Simulation summary

r²SCAN on HSE06 geometries gives N_O in tetragonal rutile tin dioxide (charge +2, spin 1/2, about C1 symmetry, nucleus: Sn with 6 O at 2.01 to 2.20 Å, 2.93 Å from the atom with the most spin) (remark: this charge is never the stable one; the isotropic part lacks core polarization) a ¹¹⁹Sn isotropic hyperfine parameter of -239 MHz and a ¹¹⁹Sn dipolar hyperfine coupling T (A∥ = a_iso + 2T) of -17.9 MHz.
transition-state theory on optB88-vdW//r²SCAN+rVV10 predicts that (1,3-cyclohexadiene)(p-cymene)ruthenium adsorbed on β-Si3N4(0001) surface terminated with 6.0 OH nm⁻² and 6.0 NH nm⁻² (surface cell area 1.50 nm²) (remark: not checked against measurements; the slab has a lower form) has a k_B T² d ln k_des/dT for molecular desorption at 250 °C of 0.91 eV, a log10 of the rate coefficient for molecular desorption in s⁻¹ at 150 °C of 7.7, a log10 of the rate coefficient for molecular desorption in s⁻¹ at 250 °C of 9.8, a log10 of the rate coefficient for molecular desorption in s⁻¹ at 350 °C of 11.2 and a log10 of the rate coefficient for molecular desorption in s⁻¹ at 450 °C of 12.2.